First-principles data

compound, symmetry, theory, result
SrY4S5, C2/m, r²SCAN, "electrons per atom (filled shells, Y 4d) 2.2; electrons per atom (filled shells, S 3p) 4.8; band centre from the Fermi level (filled shells, S 3p) -5.32 eV"
AgNiTe4, P2/m, r²SCAN+rVV10, "electrons per atom (filled shells, Te 5p) 4.2; band centre from the Fermi level (filled shells, Te 5p) -3.39 eV"
Ba2CuHfSe5, Cmc21, r²SCAN+rVV10, "electrons per atom (filled shells, Ba 5p) 6.0; band centre from the Fermi level (filled shells, Ba 5p) -12.48 eV; electrons per atom (filled shells, Cu 3d) 9.6; band centre from the Fermi level (filled shells, Cu 3d) -2.28 eV; electrons per atom (filled shells, Hf 5d) 2.6; electrons per atom (filled shells, Se 4p) 5.0"
Mg2Ni12Si7, P-6, r²SCAN, "electrons per atom (filled shells, Ni 3d) 8.9; band centre from the Fermi level (filled shells, Ni 3d) -2.60 eV; electrons per atom (filled shells, Si 3p) 3.2; band centre from the Fermi level (filled shells, Si 3p) -4.49 eV"
Ba2PtNpO6, C2/m, r²SCAN+U, "electrons per atom (filled shells, Np 5f) 3.6; band centre from the valence band top (filled shells, Np 5f) -2.60 eV; electrons per atom (filled shells, O 2p) 4.8; band centre from the valence band top (filled shells, O 2p) -3.60 eV"
CoNi2Sb6, P-31m, r²SCAN, "electrons per atom (filled shells, Co 3d) 8.0; band centre from the Fermi level (filled shells, Co 3d) -1.69 eV; electrons per atom (filled shells, Ni 3d) 8.9; band centre from the Fermi level (filled shells, Ni 3d) -2.47 eV; electrons per atom (filled shells, Sb 5s) 1.7; band centre from the Fermi level (filled shells, Sb 5s) -9.32 eV"
Y2Ga3Ge, Pmm2, r²SCAN, "electrons per atom (filled shells, Y 4d) 2.1; band centre from the Fermi level (filled shells, Y 4d) -2.28 eV; electrons per atom (filled shells, Ga 4s) 0.9; band centre from the Fermi level (filled shells, Ga 4s) -7.73 eV; electrons per atom (filled shells, Ga 4p) 2.3; band centre from the Fermi level (filled shells, Ga 4p) -3.41 eV"
GdY7O12, I212121, r²SCAN, "electrons per atom (filled shells, Gd 5d) 1.2; band centre from the valence band top (filled shells, Gd 5d) -2.05 eV; electrons per atom (filled shells, Gd 4f) 7.1; band centre from the valence band top (filled shells, Gd 4f) -1.75 eV; electrons per atom (filled shells, Y 4d) 1.2; band centre from the valence band top (filled shells, Y 4d) -2.03 eV"
C8H8Cl2N4Pd, P-1, r²SCAN+rVV10, "electrons per atom (filled shells, H 1s) 0.7; band centre from the valence band top (filled shells, H 1s) -6.26 eV; electrons per atom (filled shells, Cl 3p) 5.5; band centre from the valence band top (filled shells, Cl 3p) -1.69 eV"
CaBi2Se4, Cmcm, r²SCAN+rVV10, "electrons per atom (filled shells, Bi 6s) 2.0; band centre from the valence band top (filled shells, Bi 6s) -10.27 eV; electrons per atom (filled shells, Bi 6p) 2.3; electrons per atom (filled shells, Se 4p) 4.8; band centre from the valence band top (filled shells, Se 4p) -2.09 eV"
Y12Zn6Sn, Im-3, r²SCAN, "electrons per atom (filled shells, Y 4d) 2.2; band centre from the Fermi level (filled shells, Y 4d) -1.38 eV; electrons per atom (filled shells, Zn 3d) 9.9; band centre from the Fermi level (filled shells, Zn 3d) -7.44 eV; electrons per atom (filled shells, Sn 5s) 1.4; band centre from the Fermi level (filled shells, Sn 5s) -7.73 eV"
Ba2PrSbO6, Fm-3m, r²SCAN, "electrons per atom (filled shells, Ba 5p) 5.9; band centre from the valence band top (filled shells, Ba 5p) -11.06 eV; electrons per atom (filled shells, Pr 5d) 1.5; band centre from the valence band top (filled shells, Pr 5d) -2.33 eV; electrons per atom (filled shells, Sb 5s) 0.7; band centre from the valence band top (filled shells, Sb 5s) -6.96 eV"
YVRh2Bi2, Pmn21, r²SCAN, "electrons per atom (filled shells, Y 4d) 2.1; band centre from the valence band top (filled shells, Y 4d) -2.22 eV; electrons per atom (filled shells, V 3d) 3.8; band centre from the valence band top (filled shells, V 3d) -1.69 eV; electrons per atom (filled shells, Rh 4d) 8.4; band centre from the valence band top (filled shells, Rh 4d) -2.66 eV"
Cs5ClF4, C2/m, r²SCAN+rVV10, "electrons per atom (filled shells, Cs 5p) 5.9; band centre from the valence band top (filled shells, Cs 5p) -5.68 eV; electrons per atom (filled shells, Cl 3p) 5.8; band centre from the valence band top (filled shells, Cl 3p) -0.23 eV; electrons per atom (filled shells, F 2p) 5.8; band centre from the valence band top (filled shells, F 2p) -0.72 eV"
Ca4InN, Cmcm, r²SCAN+rVV10, "electrons per atom (filled shells, In 5s) 1.6; band centre from the Fermi level (filled shells, In 5s) -5.10 eV; electrons per atom (filled shells, In 5p) 3.8; band centre from the Fermi level (filled shells, In 5p) -0.90 eV; electrons per atom (filled shells, N 2p) 4.9; band centre from the Fermi level (filled shells, N 2p) -2.32 eV"
KCuCoCl5, C2/c, r²SCAN+U+rVV10, "electrons per atom (filled shells, Cl 3p) 5.6; band centre from the valence band top (filled shells, Cl 3p) -2.22 eV"
Tl3FeF6, P21/c, r²SCAN+U, "electrons per atom (filled shells, Tl 6s) 1.8; band centre from the valence band top (filled shells, Tl 6s) -2.17 eV; electrons per atom (filled shells, Tl 6p) 0.5; band centre from the valence band top (filled shells, Tl 6p) -3.07 eV; electrons per atom (filled shells, Fe 3d) 5.5; band centre from the valence band top (filled shells, Fe 3d) -5.70 eV"
(O2)RhF6, P-1, r²SCAN+rVV10, "electrons per atom (filled shells, Rh 4d) 6.2; band centre from the Fermi level (filled shells, Rh 4d) -5.62 eV; electrons per atom (filled shells, O 2p) 3.5; band centre from the Fermi level (filled shells, O 2p) -5.73 eV; electrons per atom (filled shells, F 2p) 5.4; band centre from the Fermi level (filled shells, F 2p) -3.41 eV"
Y5IrSe4, I4/mmm, r²SCAN, "electrons per atom (filled shells, Y 4d) 2.1; electrons per atom (filled shells, Ir 5d) 8.2; band centre from the Fermi level (filled shells, Ir 5d) -2.63 eV; electrons per atom (filled shells, Se 4p) 4.6; band centre from the Fermi level (filled shells, Se 4p) -4.83 eV"
Ba2AgGaN, P21/m, r²SCAN+rVV10, "electrons per atom (filled shells, Ga 4p) 2.0; band centre from the Fermi level (filled shells, Ga 4p) -2.33 eV; electrons per atom (filled shells, N 2p) 4.5; band centre from the Fermi level (filled shells, N 2p) -2.51 eV"
Ti5Co4Au, P4/mmm, r²SCAN, "electrons per atom (filled shells, Ti 3d) 2.9; band centre from the Fermi level (filled shells, Ti 3d) -2.16 eV; electrons per atom (filled shells, Co 3d) 7.8; band centre from the Fermi level (filled shells, Co 3d) -2.61 eV; electrons per atom (filled shells, Au 5d) 9.6; band centre from the Fermi level (filled shells, Au 5d) -5.30 eV"
NiMn2Fe3(PO4)6, P1, r²SCAN+U, "electrons per atom (filled shells, P 3p) 1.0; band centre from the valence band top (filled shells, P 3p) -5.30 eV; electrons per atom (filled shells, O 2p) 5.1; band centre from the valence band top (filled shells, O 2p) -3.15 eV"
Ca2YZn4Ge4, Immm, r²SCAN, "electrons per atom (filled shells, Y 4d) 2.3; band centre from the Fermi level (filled shells, Y 4d) -2.28 eV; electrons per atom (filled shells, Zn 3d) 10; band centre from the Fermi level (filled shells, Zn 3d) -7.90 eV; electrons per atom (filled shells, Ge 4s) 1.6; band centre from the Fermi level (filled shells, Ge 4s) -9.14 eV"
Na5CeO5, C2/m, r²SCAN, "electrons per atom (filled shells, Ce 5d) 1.6; band centre from the Fermi level (filled shells, Ce 5d) -2.20 eV; electrons per atom (filled shells, Ce 4f) 0.9; band centre from the Fermi level (filled shells, Ce 4f) -0.96 eV; electrons per atom (filled shells, O 2p) 5.0; band centre from the Fermi level (filled shells, O 2p) -1.30 eV"
PbCe2Si2S8, Cc, r²SCAN, "electrons per atom (filled shells, Si 3p) 2.2; electrons per atom (filled shells, S 3p) 4.6; band centre from the valence band top (filled shells, S 3p) -3.16 eV"
Y2Ir4Ga3Al, P-4m2, r²SCAN, "electrons per atom (filled shells, Ga 4p) 2.3; band centre from the Fermi level (filled shells, Ga 4p) -3.59 eV; electrons per atom (filled shells, Al 3p) 2.0; band centre from the Fermi level (filled shells, Al 3p) -3.95 eV"
GdCl4, C2/m, r²SCAN+rVV10, "electrons per atom (filled shells, Gd 5d) 1.6; electrons per atom (filled shells, Gd 4f) 7.1; band centre from the valence band top (filled shells, Gd 4f) -3.94 eV; electrons per atom (filled shells, Cl 3p) 5.3; band centre from the valence band top (filled shells, Cl 3p) -2.13 eV"
C16H20Mo6N6NiO22, P-1, r²SCAN+rVV10, "electrons per atom (filled shells, O 2p) 4.8; band centre from the valence band top (filled shells, O 2p) -3.16 eV; electrons per atom (filled shells, N 2p) 3.4; band centre from the valence band top (filled shells, N 2p) -5.95 eV; electrons per atom (filled shells, H 1s) 0.6; band centre from the valence band top (filled shells, H 1s) -6.77 eV"
TaRhGe, F-43m, r²SCAN, "electrons per atom (filled shells, Ta 5d) 3.8; band centre from the valence band top (filled shells, Ta 5d) -2.05 eV; electrons per atom (filled shells, Rh 4d) 8.2; band centre from the valence band top (filled shells, Rh 4d) -3.10 eV; electrons per atom (filled shells, Ge 4s) 1.4; band centre from the valence band top (filled shells, Ge 4s) -8.65 eV"
LaCu7O12, Im-3, r²SCAN, "electrons per atom (filled shells, O 2p) 4.9; band centre from the valence band top (filled shells, O 2p) -3.18 eV"
BaCuAsSe3, P21/m, r²SCAN+rVV10, "electrons per atom (filled shells, Ba 5p) 6.0; band centre from the valence band top (filled shells, Ba 5p) -13.62 eV; electrons per atom (filled shells, Cu 3d) 9.8; band centre from the valence band top (filled shells, Cu 3d) -2.11 eV; electrons per atom (filled shells, As 4s) 2.0; band centre from the valence band top (filled shells, As 4s) -10.75 eV"
Sc2NiAu3, P4mm, r²SCAN, "electrons per atom (filled shells, Sc 3d) 1.9; band centre from the Fermi level (filled shells, Sc 3d) -2.32 eV; electrons per atom (filled shells, Ni 3d) 9.0; band centre from the Fermi level (filled shells, Ni 3d) -1.09 eV; electrons per atom (filled shells, Au 5d) 9.6; band centre from the Fermi level (filled shells, Au 5d) -4.87 eV"